Calculated properties

Crystal; Space group; Case; Theory; Remark; Result
Ti2AlC; P63/mmc; Nb migration by the vacancy mechanism, on Al's site, paired with a vacancy of Al; RPBE on r²SCAN geometries; "the same calculation in r2SCAN missed its lab check; an upper bound"; activation energy of diffusion at a fixed vacancy concentration 0.57 eV
molybdenite (moly disulfide); P63/mmc; pair made of a N atom occupying a S lattice site and a Se atom occupying a S lattice site, 2H polytype, at the measured lattice, charge 0, C1 symmetry, local vibrational mode: the 2nd highest of 4; PBEsol; -; harmonic wavenumber 562 cm-1
(2×2)-O/Ir(111), 0.25 ML in fcc hollow sites; -; "band of the bend of CH bonded to two C and Ru (the 3rd highest in wavenumber of 7 such; one mode per cell) at the reacting site after the step RuCp2 → C10H9Ru* + H* (RuCp2 dissociates at a C-H bond of a ring), 1.0 nm² per periodic cell"; PBEsol; "not checked against measurements; the product may have lower forms"; infrared intensity (per cell, field normal to the surface) 0.0 km/mol
hydroxylated α-Al2O3(0001) with 15.3 bridging OH/nm²; -; reaction O-H* + Ga2Cl6 → O-Ga2Cl5* + HCl (first ligand exchange), in-plane supercell area 1.37 nm²; r²SCAN+rVV10; "this method missed its lab check on barriers; a barrierless path may exist; a higher saddle may lie on the way; other bonds change too; the path ends above the lowest product, and the step's own rise may be far lower"; overall barrier (largest rise from any state to a later one, desorption included) 1.44 eV